DFT results

[DFT (PBEsol)] monoclinic ScHfAu4 (C2/m, No. 12): G-modulus = 66 GPa, Young's modulus = 173 GPa
[DFT (r2SCAN)] monoclinic Lu2Sn4O7 (P2_1, No. 4): magnetization M = 0.00 Bohr magnetons per atom
[DFT (r2SCAN)] rhombohedral K6CdTl6Pb6 (R-3, No. 148): mean atomic volume = 36.3 Å^3/atom
[DFT (r2SCAN)] Ga2SbAs (Pmn21), (100) surface: surface energy = 0.49 J/m²
[hybrid DFT (HSE06)] Ba3Al6Si2O16 (P1): calculated direct band gap = 6.11 eV, calculated band gap in the presence of spin-orbit coupling = 6.06 eV
[r2SCAN+rVV10] monoclinic YBe2(BO3)2(OH) (C2, No. 5): bulk elastic modulus = 95 GPa
[DFT (r2SCAN)] CaSc4B4ON2 (P3m1): bulk elastic modulus = 184 GPa
[hybrid DFT (HSE06)] monoclinic B3O2F5 (P2_1, No. 4): calculated direct band gap = 10.89 eV
[HSE06, with r2SCAN's spin-orbit correction] RuAs4 (C2/c), wavelength: 980, thickness: 1000, diameter: 20, bias: 1, gap: HSE06, bands: hse06: calculated energy gap of the photodiode's absorbing layer = 0.88 eV
[DFT (r2SCAN)] monoclinic ZrSnO4 (P2/c, No. 13): bulk elastic modulus = 178 GPa
[DFT (PBEsol)] tetragonal Pd2Ag11Zn7 (P4/mmm, No. 123), (113)-oriented surface: E_vac − EF = 4.53 eV
[DFT (r2SCAN)] SbAsTe3 (C2/m), temperature: 600, carriers: electrons, doping: 19: POP share of the total electron scattering rate at 600 K (pure crystal) = 85 %, 1/τ_POP (electrons, pure crystal, 600 K) = 59.6 per ps, AMSET n-type conductivity at 600 K for n = 10¹⁹ cm⁻³ = 224 S/cm, electron deformation potential = 2.4 eV, optical dielectric constant (AMSET input) = 33.8
[hybrid DFT (HSE06)] MgZn7O8 (P3m1): calculated VBM–CBM gap = 2.80 eV
[r2SCAN+rVV10] rhombohedral Ca2Sn3O8 (R-3m, No. 166): mean atomic volume = 13.8 Å^3/atom
[DFT (r2SCAN)] SrCaMg4BiSb3 (P21/m): G-modulus = 18 GPa, Young's modulus = 47 GPa
[HSE06+D3] rhombohedral Bi2S3 (R-3m, No. 166): calculated direct band gap = 1.11 eV, D_calc = 6.90 g/cm3, decomposition energy ΔEd (compound minus competing phases) = 49 meV per atom; vs lab value: Bi2S3 (Pnma): smallest direct gap = 1.7 eV (electrodeposited film); Bi2S3 (bismuthinite, stibnite type, Pnma): density = 6.8081 g/cm³ (299 K, X-ray diffraction)